DFT results

an O vacancy with added 2 F near the interface of HfO2 on Si(001), 0.3 Å into the amorphous HfO2 from interface 1, the upper (001) face of Si against HfO2 by HISS (remark: one site in one model; shallow levels aren't counted) → q for all E_F within the Si band gap 0.00 e